First-principles data

Sn2Si4C5Ge (Pmm2); PET-OMat-S (machine-learned potential); elastic Debye temperature 558.8 K
rhombohedral IrKS$_{2}$ (R-3m); DFT (r2SCAN); elastic Debye temperature 329.4 K
wurtzite MgTe (P63mc); DFT (PBEsol); elastic Debye temperature 178.7 K
orthorhombic ordered Cs$_{0.5}$Rb$_{1.5}$PF$_{5}$ (Pmm2); hybrid DFT (HSE06); elastic Debye temperature 175.6 K
triclinic Ta$_{2}$NiH$_{12}$ (P-1); rVV10; elastic Debye temperature 438.2 K
tetragonal ordered Ge$_{0.2}$Si$_{0.8}$ (I4$_{1}$/amd); DFT (PBEsol); elastic Debye temperature 537.7 K
tetragonal PbSr$_{3}$S$_{4}$ (P4/mmm), with the lattice vectors of Sr$_{3}$CaS$_{4}$; DFT (PBEsol); elastic Debye temperature 298.4 K
orthorhombic AlCa$_{2}$Ba (Cmcm), with the lattice vectors of BaCa$_{2}$Sn; DFT (PBEsol); elastic Debye temperature 182.2 K
monoclinic ordered AgAl$_{0.5}$Ga$_{0.5}$O$_{2}$ (P2/m); DFT (PBEsol); elastic Debye temperature 426.5 K
trigonal Ca$_{2}$TeCl$_{2}$ (P-3m1); DFT-LDA; elastic Debye temperature 272.1 K
TiAu2 (P6/mmm); DFT (PBEsol); elastic Debye temperature 224.8 K
orthorhombic Al$_{5}$NiPdSr (Imm2); DFT (PBEsol); elastic Debye temperature 424.5 K